Calculated properties

GGA-PBEsol gives CdSn5P4 [I4/m] a cell volume per atom of 22.0 Å3/atom.

r2SCAN+rVV10 predicts that cubic La3AsBr3 [Pm-3m] has a cell volume per atom of 31.9 Å3/atom.

r²SCAN predicts that monoclinic WNi4P16 [C2/c] has a cell volume per atom of 14.5 Å3/atom.

r2SCAN+rVV10 predicts that tetragonal CsCuMoSe4 [I-4] has a cell volume per atom of 28.4 Å3/atom.